First-principles data

At the r2SCAN level, the (1 1 0) V3Al surface [#123] (6.5 Å slab) shows a surface energy of 2.54 J/m2.